Computed values

orthorhombic sodium plumbite (#60)
functional: r2SCAN meta-GGA
me* (DOS): 2.5 m_0
effective density of states in the conduction band at 300 K: 9.6e+19 cm^-3
energy offset of the second conduction band from the first: 0.00 eV
hole mass: 3.4 m_0
valence band DOS mass: 5.5 m_0
effective DOS Nv (T = 300 K): 3.2e+20 cm^-3

monoclinic CuGe₃Y (#10)
functional: r2SCAN meta-GGA
principal EFG component Vzz at the Y site: 1.49 ×10²¹ V/m²
EFG asymmetry parameter η at the Y site: 0.25
principal EFG component Vzz at the Cu site: 1.47 ×10²¹ V/m²
EFG asymmetry parameter η at the Cu site: 0.56
Cu quadrupolar coupling constant CQ (absolute value): 7.81 MHz
maximum copper nuclear quadrupole resonance (NQR) frequency: 4.11 MHz

CuInS2 (Pnma)
functional: r2SCAN meta-GGA
me* (DOS): 0.11 m_0
effective density of states in the conduction band at 300 K: 9.5e+17 cm^-3
energy offset of the second conduction band from the first: 1.38 eV
hole mass: 1.2 m_0
valence band DOS mass: 5.3 m_0
effective DOS Nv (T = 300 K): 3.1e+20 cm^-3
observed: CuInS2 (roquesite, I-42d): hole mass 1.3 m_e (Hall effect)

SrLaRh2In4 (Amm2)
functional: r2SCAN meta-GGA
stiffness matrix element C11: 96.6 GPa
stiffness matrix element C12: 76.1 GPa
stiffness matrix element C13: 49.2 GPa
stiffness matrix element C22: 113 GPa
stiffness matrix element C23: 45.2 GPa
stiffness matrix element C33: 91.6 GPa